BiSbSe3 [P21/m] | HSE | theoretical density: 6.029 g/cm3 | average nearest-neighbor distance: 2.736 angstrom | a: 7.190 angstrom | b: 4.068 angstrom | unit-cell edge length c: 10.85 angstrom | conventional-cell β: 99.86 deg
AlGaV₂O₈ [Cm] | HSE | theoretical density: 4.120 g/cm3 | average nearest-neighbor distance: 1.751 angstrom | a: 11.78 angstrom | b: 3.600 angstrom | unit-cell edge length c: 6.511 angstrom | conventional-cell β: 107.5 deg
Pb₂HgS₃ [Cmcm] | HSE | theoretical density: 7.828 g/cm3 | average nearest-neighbor distance: 2.641 angstrom | a: 6.005 angstrom | b: 16.82 angstrom | unit-cell edge length c: 5.975 angstrom | average nearest-neighbor distance at the 6-coordinate Hg site: 2.839 angstrom
Sr₂SeH₂ [I4/mmm] | r²SCAN | theoretical density: 4.201 g/cm3 | average nearest-neighbor distance: 2.624 angstrom | a: 3.965 angstrom | unit-cell edge length c: 12.88 angstrom | average nearest-neighbor distance at the 20-coordinate Se site: 3.635 angstrom
NbV5N3 [Cm] | r²SCAN | theoretical density: 6.607 g/cm3 | average nearest-neighbor distance: 1.982 angstrom | a: 4.962 angstrom | b: 8.560 angstrom | unit-cell edge length c: 4.613 angstrom | conventional-cell β: 91.65 deg
YScZnIn [F4̄3m] | r²SCAN | theoretical density: 5.764 g/cm3 | average nearest-neighbor distance: 3.086 angstrom | a: 7.126 angstrom | average nearest-neighbor distance at the 8-coordinate Zn site: 3.086 angstrom
Y₂CuSn [P4/mmm] | r²SCAN | theoretical density: 6.216 g/cm3 | average nearest-neighbor distance: 3.159 angstrom | a: 4.953 angstrom | unit-cell edge length c: 3.921 angstrom | average nearest-neighbor distance at the 14-coordinate Cu site: 3.366 angstrom
Ta₅Nb₃Au₂ [Amm2] | r²SCAN | theoretical density: 14.71 g/cm3 | average nearest-neighbor distance: 2.829 angstrom | a: 3.472 angstrom | b: 4.466 angstrom | unit-cell edge length c: 22.98 angstrom | average bond length from Ta to its 14 closest atoms: 3.045 angstrom
FeSi-type PdAl, -1% biaxial strain in the (001) plane | r²SCAN | theoretical density: 7.786 g/cm3 | average nearest-neighbor distance: 2.546 angstrom | d_min(Al–first shell): 2.546 angstrom | d_max from Al to its first coordination shell: 2.660 angstrom | relative change in the (001) interplanar spacing: 0.873 % [observed: unstrained PdAl (rhombohedral, R-3): density 7.75 g/cm³ (298 K, X-ray density, X-ray diffraction)]
Ca₂CdTe₂S [Immm] | r²SCAN | theoretical density: 4.677 g/cm3 | average nearest-neighbor distance: 2.891 angstrom | a: 4.214 angstrom | b: 6.290 angstrom | unit-cell edge length c: 12.86 angstrom | average nearest-neighbor distance at the 6-coordinate Cd site: 3.020 angstrom
V₈TeSe₃ [I4mm] | r2SCAN+D3(BJ) | theoretical density: 6.579 g/cm3 | average nearest-neighbor distance: 2.550 angstrom | a: 4.452 angstrom | unit-cell edge length c: 19.67 angstrom | average bond length from Se to its 5 closest atoms: 2.524 angstrom | average bond length from Te to its 5 closest atoms: 2.753 angstrom
La₂ScIn₃Te₆ [Cm] | r²SCAN | theoretical density: 5.510 g/cm3 | average nearest-neighbor distance: 3.100 angstrom | a: 7.808 angstrom | b: 13.50 angstrom | unit-cell edge length c: 8.603 angstrom | conventional-cell β: 107.7 deg
Pt5SnSi [P4/mmm] | r²SCAN | theoretical density: 16.72 g/cm3 | average nearest-neighbor distance: 2.557 angstrom | a: 3.978 angstrom | unit-cell edge length c: 7.045 angstrom | average first-shell bond length around the Pt site: 2.697 angstrom
Hf5TiIn2 [C222] | r²SCAN | theoretical density: 11.46 g/cm3 | average nearest-neighbor distance: 3.007 angstrom | a: 6.042 angstrom | b: 9.293 angstrom | unit-cell edge length c: 6.040 angstrom | average bond length from Ti to its 12 closest atoms: 3.107 angstrom
VIr [I41/amd] | r²SCAN | theoretical density: 14.75 g/cm3 | average nearest-neighbor distance: 2.633 angstrom | a: 3.724 angstrom | unit-cell edge length c: 7.897 angstrom | average nearest-neighbor distance at the 12-coordinate V site: 2.687 angstrom
HgBe₂ZnS₂Se₂ [Cmm2] | HSE | theoretical density: 5.330 g/cm3 | average nearest-neighbor distance: 2.261 angstrom | a: 7.491 angstrom | b: 7.608 angstrom | unit-cell edge length c: 5.533 angstrom | average bond length from Zn to its 4 closest atoms: 2.416 angstrom
Y₄AlGa₃O₁₂ [P1̄] | HSE | theoretical density: 6.056 g/cm3 | average nearest-neighbor distance: 2.003 angstrom | a: 5.228 angstrom | b: 5.484 angstrom | unit-cell edge length c: 7.497 angstrom | average bond length from Ga to its 6 closest atoms: 1.984 angstrom
wurtzite LiF [P63mc] | HSE | theoretical density: 2.156 g/cm3 | average nearest-neighbor distance: 1.864 angstrom | a: 3.092 angstrom | unit-cell edge length c: 4.826 angstrom | average nearest-neighbor distance at the 4-coordinate F site: 1.867 angstrom [observed: LiF (cubic, Fm-3m): density 2.64 g/cm³ (298 K)]
Sr₂Ag₃AuAl₆ [P6̄m2] | r²SCAN | theoretical density: 5.912 g/cm3 | average nearest-neighbor distance: 2.813 angstrom | a: 5.622 angstrom | unit-cell edge length c: 8.801 angstrom | average bond length from Ag to its 6 closest atoms: 2.738 angstrom | average bond length from Au to its 6 closest atoms: 2.721 angstrom
InAl₅N₄P₂ [P3m1] | r²SCAN | theoretical density: 3.662 g/cm3 | average nearest-neighbor distance: 1.993 angstrom | a: 3.164 angstrom | unit-cell edge length c: 19.24 angstrom | average nearest-neighbor distance at the 4-coordinate In site: 2.994 angstrom
Zr₃SiO₈ [I4̄2m] | r²SCAN | theoretical density: 5.535 g/cm3 | average nearest-neighbor distance: 1.887 angstrom | a: 4.966 angstrom | unit-cell edge length c: 10.46 angstrom | average nearest-neighbor distance at the 4-coordinate Si site: 1.662 angstrom
Bi2ZrO5 [Cmc21] | GGA-PBEsol | theoretical density: 7.570 g/cm3 | average nearest-neighbor distance: 2.056 angstrom | a: 16.55 angstrom | b: 5.627 angstrom | unit-cell edge length c: 5.551 angstrom | average nearest-neighbor distance at the 4-coordinate Zr site: 1.965 angstrom
chalcopyrite ZnSiN₂ | HSE | theoretical density: 4.921 g/cm3 | average nearest-neighbor distance: 1.820 angstrom | a: 4.448 angstrom | unit-cell edge length c: 8.288 angstrom | average nearest-neighbor distance at the 4-coordinate Zn site: 2.044 angstrom
AgSn [Cmcm] | GGA-PBEsol | theoretical density: 8.783 g/cm3 | average nearest-neighbor distance: 2.845 angstrom | a: 3.661 angstrom | b: 10.51 angstrom | unit-cell edge length c: 4.453 angstrom | average nearest-neighbor distance at the 13-coordinate Sn site: 3.274 angstrom
MgLa2FeSe6 [R-3] | GGA-PBEsol | theoretical density: 6.145 g/cm3 | average nearest-neighbor distance: 2.538 angstrom | a: 7.258 angstrom | unit-cell edge length c: 14.78 angstrom | average nearest-neighbor distance at the 2-coordinate Se site: 2.523 angstrom
Ru₂PtCuAl₂ [C2] | r²SCAN | theoretical density: 10.42 g/cm3 | average nearest-neighbor distance: 2.570 angstrom | a: 8.413 angstrom | b: 4.812 angstrom | unit-cell edge length c: 4.910 angstrom | conventional-cell β: 124.4 deg
V₂W₂CN [I4̄m2] | r²SCAN | theoretical density: 12.10 g/cm3 | average nearest-neighbor distance: 2.045 angstrom | a: 4.198 angstrom | unit-cell edge length c: 7.722 angstrom | average nearest-neighbor distance at the 3-coordinate V site: 2.081 angstrom
Co₂SnSi₂ [P3̄m1] | r²SCAN | theoretical density: 7.045 g/cm3 | average nearest-neighbor distance: 2.273 angstrom | a: 4.180 angstrom | unit-cell edge length c: 4.559 angstrom | average nearest-neighbor distance at the 6-coordinate Sn site: 2.519 angstrom
Ta₄Ni₅Ir₃ [C2/m] | r²SCAN | theoretical density: 15.94 g/cm3 | average nearest-neighbor distance: 2.634 angstrom | a: 7.667 angstrom | b: 7.539 angstrom | unit-cell edge length c: 6.056 angstrom | conventional-cell β: 108.5 deg
Mo₂Sn₃Ge [Fmm2] | r²SCAN | theoretical density: 8.694 g/cm3 | average nearest-neighbor distance: 2.796 angstrom | a: 5.367 angstrom | b: 9.309 angstrom | unit-cell edge length c: 9.491 angstrom | average nearest-neighbor distance at the 15-coordinate Ge site: 3.231 angstrom
BaGe2O3 [Imma] | HSE | theoretical density: 4.898 g/cm3 | average nearest-neighbor distance: 2.013 angstrom | a: 6.274 angstrom | b: 7.864 angstrom | unit-cell edge length c: 9.086 angstrom | average nearest-neighbor distance at the 3-coordinate Ge site: 1.883 angstrom
ZrTi₂TaN₄ [R3m] | r²SCAN | theoretical density: 8.457 g/cm3 | average nearest-neighbor distance: 2.164 angstrom | a: 3.082 angstrom | unit-cell edge length c: 30.36 angstrom | average nearest-neighbor distance at the 6-coordinate Ta site: 2.183 angstrom